DFT results

[MACE-MPA-0 (machine-learned potential)] In3AlAsSb3 (space group R3m): compression modulus = 45 GPa
[rSCAN] TiSi3C4 (space group P3m1): cell volume per atom = 11.0 Å³/atom
[DFT-HSE06] FeIrRhGe (space group F-43m): density of electronic states g(E) within roughly 0.2 eV on either side of the Fermi level = 0.531 states/eV per atom, spin polarization near E_F = -71.40 %, maximum site-projected spin moment = 3.569 μ_B
[DFT-PBEsol] AgTi4 (space group I4/mmm), on the lattice of AgAl4: min. optical phonon freq. at Γ (imag. as negative) = 102.5 cm⁻¹
[EAM (force field)] Ta2AlCo5 (space group C222), -1.2% uniaxial strain along [100]: min. optical phonon freq. at Γ (imag. as negative) = 68.98 cm⁻¹
[DD-RSH-CAM] CdZnS2 (space group Pmn21), on the lattice of HgZnS2: calculated E_g = 3.08 eV
[evGW@r2SCAN] lanthanum tantalate (space group I41/a): calculated E_g = 7.92 eV
[PET-OMat-S (machine-learned potential)] K4Rb2Au4BrCl (space group I-4m2): Voigt–Reuss–Hill shear modulus = 7.21 GPa, aggregate Young's modulus Y (VRH) = 18.50 GPa, maximum phonon frequency at Γ (simulation cell) = 132.5 cm⁻¹, mixing energy relative to Rb6Au4BrCl and K6Au4BrCl in the I4/mmm structure = 1.641 meV atom⁻¹, Poisson's ratio (Voigt–Reuss–Hill average) = 0.283, speed of sound (longitudinal, polycrystalline) = 2.164 km/s
[DFT-PBEsol] Cs3PS3 (space group R3m): total (electronic + ionic) dielectric constant = 9.5
[DFT-PBEsol] SrAg2Al (space group R3m): compression modulus = 45 GPa
[DFT-r2SCAN] In4PAsSb2 (space group Amm2) (remark: without LO-TO splitting): highest Γ-point phonon frequency = 280 cm⁻¹
[DD-r2SCANH] GaPbIO6 (space group P312), +0.5% biaxial strain in the (0001) plane: calculated E_g = 3.97 eV